Ta(NH)Cl adsorbed on the N termination of epsilon-TaN(10$\bar{1}$1) | rev-vdW-DF2 | net Bader charge on the adsorbate: -0.33 e | work function change on adsorption (one adsorbate per 1.12 nm²): 0.30 eV | highest harmonic wavenumber of the adsorbate: 3330 cm-1
4H-CaTiO$_3$, P31c structure at its equilibrium lattice parameters | HSE06 on r2SCAN+rVV10 geometries (remark: not checked against measurements; the 4H hexagonal cell's phonons weren't tested) | calculated band gap: 4.5 eV
Hf$_{0.5}$Zr$_{0.5}$O$_2$ with the monoclinic P21/c structure, Ca acceptors on 3.12% of the cation sublattice, O-site vacancies (1.56%) providing charge compensation, coherent with the (111) plane of the polar phase at +2% biaxial strain, in its own most stable orientation, one SQS supercell (Zr$_{16}$Hf$_{15}$CaO$_{63}$) | r2SCAN (remark: not checked against measurements) | shortest edge of the pseudocubic cell: 4.977 Å | middle edge of the pseudocubic cell: 5.145 Å | longest edge of the pseudocubic cell: 5.337 Å
a-In–Ga–Zn–O with cation ratio In:Ga:Zn = 2:1:2, Zn atom (bonded to 4 O; to 5 O without the defect; 2.79 Å from the defect) at an O vacancy (charge +2; the missing O was bonded to 2 In and 1 Zn; nearest metals In at 2.3 Å, In at 2.4 Å, Zn at 2.8 Å, In at 2.8 Å and In at 3.1 Å) | HSE06 on r2SCAN geometries (remark: such values missed their lab check; a learned potential made the glass) | quadrupole coupling C_Q of ⁶⁷Zn: 44.0 MHz
a-In–Ga–Zn–O with cation ratio In:Ga:Zn = 1:1:4, Ga atom (bonded to 4 O; 2.75 Å from the defect) at interstitial H (charge +1; as a hydroxyl; nearest metals Zn at 2.3 Å, Zn at 2.5 Å, Zn at 2.5 Å, In at 2.6 Å and Ga at 2.7 Å) | r2SCAN (remark: such values missed their lab check; a learned potential made the glass) | quadrupole coupling C_Q of ⁷¹Ga: -15.0 MHz | field-gradient asymmetry η: 0.36
the reaction SiCl2* → SiCl* + Cl* on Ru(0001) | rev-vdW-DF2 (remark: this method missed its lab check) | activation barrier from the adsorbed reactant: 0.09 eV | energy of the transition state relative to the gas-phase reactant: -3.27 eV
zinc blende GeSi, Na at an interstitial site (Na$_{\mathrm{i}}$) | HSE06 + a hydrogenic model with r2SCAN's band mass (remark: a lower state may be missing; this method missed its lab check) | transition level above valence band (+1/0): 1.07 eV | transition level below conduction band (+1/0): 0.02 eV
HfN (Fm$\bar{3}$m), Ag diffusion by exchange with a vacancy, substituting for N, as a complex with a vacant N site | optB86b-vdW on r2SCAN geometries (remark: not checked against measurements) | solute-vacancy binding energy (positive if they attract): 0.15 eV